a Ge dangling bond (backed by two Ge and one O) near the interface of GeO2 on Ge(001), 0.9 Å into the Ge from interface 1, total charge 0, reaction: among the atoms of Ge-H + HCl, a step that breaks Ge-H and O-H and forms Ge-Cl and H-H by HISS (remark: one path at one site in one model; a more direct path may be much lower; not checked against measurements) => TS energy vs. isolated neutral passivated site + HCl(g) 1.96 eV